| compound | space group | case | method | result |
|---|---|---|---|---|
| CaIn4La3 | I4mm | - | WC | electronic density of states at the Fermi level N(EF) 0.952 states/eV per atom |
| titanium(III) nitride | - | same cell size and shape as ZrN | DFT-PBE | electronic density of states at the Fermi level N(EF) 0.610 states/eV per atom; mean Fermi speed 5.313 10⁵ m/s |